Compound  Case  Method  Remark  Result
m-hafnium dioxide  H_i-V_Hf complex, overall spin moment 0 μB when the defect charge is +1, 1 μB when it is 0, metastable arrangement when it is 0  DD-r2SCAN + one-dimensional multiphonon theory with HSE06 coupling  a lower electronic state was found; the carrier changes its orbital on the way; one vibration describes it poorly; the host also self-traps holes; near or past the s-wave limit, so it only shows fast capture; such values missed their lab check badly, and real capture can be far faster  σ_p(T = 300 K) for direct multiphonon capture of a hole at a defect of charge 0 1.6e-14 cm²
4H-silicon carbide  H_i-As_Si complex, at a hexagonal (h) Si lattice site, total spin moment 0 μB in the +2 charge state and 1 μB in the +1 charge state, a metastable rather than ground state in the +1 charge state  r2SCAN + one-dimensional multiphonon theory with HSE06 coupling  a lower electronic state was found; one charge is never the lowest (negative U); the pair isn't bound at some charges; one vibration describes it poorly; from an extrapolated curve; near or past the s-wave limit, so it only shows fast capture; such values missed their lab check badly, and real capture can be far faster  direct MPE electron capture cross section at 300 K (initial charge +2) 1.1e-13 cm²
wurtzite aluminum nitride  point defect Se_N, spin magnetic moments of 0 and 1 μB in charge states +1 and 0, respectively  HSE06 + one-dimensional multiphonon theory  from an extrapolated curve; such values missed their lab check badly, and real capture can be far faster  direct MPE electron capture cross section at 300 K (initial charge +1) 1.1e-14 cm²; direct MPE electron capture cross section at 150 K (initial charge +1) 4.8e-15 cm²; direct MPE electron capture cross section at 450 K (initial charge +1) 2.1e-14 cm²; nonradiative electron capture coefficient at 300 K, direct multiphonon emission, for a center initially in charge state +1 2.4e-07 cm³/s; E_a of the electron capture cross section around 300 K, defect initially in charge state +1 0.04 eV